{"formula": "orthorhombic ZrSi2", "sg": "Cmcm", "xc": "PBEsol + non-self-consistent spin-orbit coupling on rescaled r2SCAN geometries", "bulk electronic density of states at EF [states/(eV atom)]": 0.218}